DFT results

According to r2SCAN, Co2La8C (C2/m) has a lanthanum 5d density of states at the Fermi energy per eV per lanthanum atom of 0.77, a lanthanum 4f density of states at the Fermi energy per eV per lanthanum atom of 0.077, a cobalt 3d density of states at the Fermi energy per eV per cobalt atom of 0.47 and a carbon 2p density of states at the Fermi energy per eV per carbon atom of 0.17.
At the r2SCAN level, Ru3VSi (Cmcm) shows a vanadium 3d density of states at the Fermi energy per eV per vanadium atom of 0.38, a ruthenium 4d density of states at the Fermi energy per eV per ruthenium atom of 0.64 and a silicon 3p density of states at the Fermi energy per eV per silicon atom of 0.071.
According to r2SCAN, SnPdRhLaSb (P4/nmm) has an antimony 5s density of states at the Fermi energy per eV per antimony atom of 0.024 and an antimony 5p density of states at the Fermi energy per eV per antimony atom of 0.35.
According to r2SCAN, IrCr2C (R3m) has a chromium 3d density of states at the Fermi energy per eV per chromium atom of 1.01, an iridium 5d density of states at the Fermi energy per eV per iridium atom of 0.54 and a carbon 2p density of states at the Fermi energy per eV per carbon atom of 0.11.